Simulation summary

We ran PET-OMat-S (machine-learned potential) on Al12NbTaTi2 [P4/mmm] and found that its enthalpy of formation is -0.4 eV per atom.
When a (100)-oriented Mo4Zr surface [I4/m] (3.6 Å thick film) is calculated with SG4 (remark: doubtful: it includes the strain energy of another functional's geometry), the surface energy γ is 3.0 J m-2.